HISS predicts that an O vacancy near the Si<sub>4</sub>O<sub>5</sub>N<sub>2</sub>-on-Si(001) interface after F addition to the defect (a-Si<sub>4</sub>O<sub>5</sub>N<sub>2</sub> side of interface 1, d = 4.7 Å) (remark: one site in one model; the defect moves or rebonds away from this site; its rebonding leaves an atom further out short of a bond; not checked against measurements) has a passivation energy relative to F<sub>2</sub> molecules (negative if exothermic) with the Fermi level at Si midgap of -5.53 eV and an energy of passivation by HF with elimination of 1/2 H<sub>2</sub> (E<sub>F</sub> midway between the Si VBM and CBM, negative if exothermic) of -2.49 eV.
HISS predicts that an O vacancy with added 2 F near the interface of HfO2/SiO2 on Si(001) (0.1 Å into the amorphous SiO2 from interface 1, the upper (001) face of Si against SiO2) (remark: one site in one model; not checked against measurements) has a passivation energy relative to F<sub>2</sub> molecules (negative if exothermic) with the Fermi level at Si midgap of -8.31 eV and a passivation reaction energy (negative if exothermic) from 2 HF, releasing H2 (Fermi level at mid-gap of Si) of -2.23 eV.
HISS gives Ge_db + F (site back-bonded to three Ge) near the interface of a GeO<sub>2</sub> film on a Ge(001) substrate (1.4 Å deep in Ge, measured from interface 2) (remark: one site in one model; the site was built around H, so may be tight; a lower structure may be missing; not checked against measurements) a passivation energy relative to F<sub>2</sub> molecules (negative if exothermic) with the Fermi level at Ge midgap of -3.50 eV and an energy of passivation by HF with elimination of 1/2 H<sub>2</sub> (E<sub>F</sub> midway between the Ge VBM and CBM, negative if exothermic) of -0.46 eV.
r2SCAN meta-GGA gives O-deficient site (V_O) with 2 F added, close to the monoclinic HfO<sub>2</sub>(001)/a-SiO<sub>2</sub> interface (interface 1, 5.9 Å deep in the monoclinic HfO<sub>2</sub>) (remark: one site in one model; its depth differs with its charge; not checked against measurements) a passivation reaction energy (negative if exothermic) exchanging atoms with F2 molecules (Fermi level at mid-gap of monoclinic HfO2) of -8.82 eV and a passivation reaction energy (negative if exothermic) from 2 HF, releasing H2 (Fermi level at mid-gap of monoclinic HfO2) of -3.19 eV.